DFT-r2SCAN predicts that O5 Sc2 Se1 Sr3 (P4/mmm, #123) has an in-plane (ab) electron effective mass of 0.91 mₑ and an electron effective mass along the c axis of 0.41 mₑ. r2SCAN+rVV10 predicts that Ba1 O10 (P4/mcc, #124) has a magnetic moment per atom of 0.00 μB per atom.